First-principles data

| Formula | Symmetry | Case | Theory | Result |
|---|---|---|---|---|
| Heusler HfRu2Sn | Fm-3m, #225 | - | DFT-r2SCAN | density of states N(E) averaged over approximately E_F ± 0.2 eV 0.100 states/eV per atom |
| CaAu | Cmcm | - | DFT (LDA) | density of states N(E) averaged over approximately E_F ± 0.2 eV 0.583 states/eV per atom; average electron speed at the Fermi level 5.242 10⁵ m/s |
| orthorhombic Nb2WCN2 | Amm2, #38 | +4.5% shear deformation between [010] and [001] | DFT-PBEsol | density of states N(E) averaged over approximately E_F ± 0.2 eV 0.175 states/eV per atom; E(ε) − E(0) 13.33 meV per atom; shearing stress 9.153 GPa |
| orthorhombic MoIr5 | Cmmm, #65 | under an applied pressure of 8 GPa | AM05 | density of states N(E) averaged over approximately E_F ± 0.2 eV 0.716 states/eV per atom |
| cubic HfRuRhAl | F-43m, #216 | - | DFT (LDA) | density of states N(E) averaged over approximately E_F ± 0.2 eV 0.080 states/eV per atom; VRH shear modulus G 111.0 GPa; isotropic Young's modulus in the Voigt–Reuss–Hill (VRH) scheme 286.3 GPa; c11 386.9 GPa; c12 147.6 GPa; c44 105.5 GPa |
| monoclinic CaCu2Sn2 | C2/m, #12 | -0.5% uniaxial deformation along [001] | DFT-HSE06 | density of states N(E) averaged over approximately E_F ± 0.2 eV 0.282 states/eV per atom |
| tetragonal CoNi8 | I4/mmm, #139 | - | r2SCAN+rVV10 | density of states N(E) averaged over approximately E_F ± 0.2 eV 0.968 states/eV per atom; electron spin polarization in an energy window around E_F -71.77 %; largest single-site spin moment (m_max) 2.051 μ_B |
| orthorhombic InZn | Pmmn, #59 | - | DFT-HSE06 | density of states N(E) averaged over approximately E_F ± 0.2 eV 0.297 states/eV per atom; average electron speed at the Fermi level 13.42 10⁵ m/s |
| tetragonal NbNi2 | I4/mmm, #139 | - | DFT-HSE06 | density of states N(E) averaged over approximately E_F ± 0.2 eV 0.328 states/eV per atom; average electron speed at the Fermi level 5.774 10⁵ m/s |
| ZrNiAl-type LaPdSn | - | - | DFT-HSE06 | density of states N(E) averaged over approximately E_F ± 0.2 eV 0.224 states/eV per atom |
| LuCu2 | Fd-3m | - | WC | density of states N(E) averaged over approximately E_F ± 0.2 eV 0.727 states/eV per atom |
| hexagonal TiRhGa | P6_3/mmc, #194 | - | PBEsol+SOC | density of states N(E) averaged over approximately E_F ± 0.2 eV 0.594 states/eV per atom |
| Er2BiS2 | I4/mmm | - | DFT (LDA) | density of states N(E) averaged over approximately E_F ± 0.2 eV 6.205 states/eV per atom; electron spin polarization in an energy window around E_F -84.33 %; largest single-site spin moment (m_max) 2.518 μ_B |
| monoclinic TiSnS3Se | Pm, #6 | - | rVV10 | density of states N(E) averaged over approximately E_F ± 0.2 eV 0.276 states/eV per atom |
| rhombohedral Sc2ZnAl3 | R-3m, #166 | (0001) in-plane biaxial strain of -0.75% | DFT-HSE06 | density of states N(E) averaged over approximately E_F ± 0.2 eV 0.534 states/eV per atom; E(ε) − E(0) 1.377 meV per atom; ⟨σ_∥⟩ (tension positive) -1.639 GPa |
| orthorhombic V3B4 | Immm, #71 | - | MS-PBEl | density of states N(E) averaged over approximately E_F ± 0.2 eV 0.391 states/eV per atom |
| tetragonal TiAu2Zn | I4/mmm, #139 | in the TiPd2Zn lattice | DFT-r2SCAN | density of states N(E) averaged over approximately E_F ± 0.2 eV 0.632 states/eV per atom; average electron speed at the Fermi level 3.546 10⁵ m/s; direction-averaged Drude plasma frequency 4.140 eV; Drude ħω_p (ab-plane component) 4.324 eV; c-axis Drude plasma frequency 3.746 eV; mean ρ_0 × λ over crystal directions 12.46 10⁻¹⁶ Ω m² |
| ThCr2Si2-type SrCo2Si2 | I4/mmm, #139 | - | DFT-HSE06 | density of states N(E) averaged over approximately E_F ± 0.2 eV 0.201 states/eV per atom |
| trigonal Mg2EuAs2 | P-3m1, #164 | (0001) in-plane biaxial strain of -1.5%, no out-of-plane cell relaxation | DFT-r2SCAN | density of states N(E) averaged over approximately E_F ± 0.2 eV 0.746 states/eV per atom; electron spin polarization in an energy window around E_F 99.88 %; largest single-site spin moment (m_max) 6.901 μ_B; E(ε) − E(0) 5.041 meV per atom; ⟨σ_∥⟩ (tension positive) -2.264 GPa |
| monoclinic NiAl2 | P2_1/m, #11 | - | rVV10 | density of states N(E) averaged over approximately E_F ± 0.2 eV 0.479 states/eV per atom |
| orthorhombic Y2Ni2Si | Immm, #71 | in the Sc2Ni2Si lattice | DFT-HSE06 | density of states N(E) averaged over approximately E_F ± 0.2 eV 0.354 states/eV per atom |
| monoclinic MoAs2 | C2/m, #12 | +2.25% shear deformation between [001] and [010] | DFT-PBEsol | density of states N(E) averaged over approximately E_F ± 0.2 eV 0.346 states/eV per atom; E(ε) − E(0) 1.986 meV per atom; shearing stress 1.724 GPa |
| orthorhombic CrNiIrPt | Pmmm, #47 | - | DFT-r2SCAN | density of states N(E) averaged over approximately E_F ± 0.2 eV 1.029 states/eV per atom; average electron speed at the Fermi level 3.151 10⁵ m/s; electron spin polarization in an energy window around E_F 46.66 %; largest single-site spin moment (m_max) 2.751 μ_B |
| tetragonal Ti2ZnGa | P4/mmm, #123 | - | MS-B86bl | density of states N(E) averaged over approximately E_F ± 0.2 eV 0.847 states/eV per atom; average electron speed at the Fermi level 2.869 10⁵ m/s |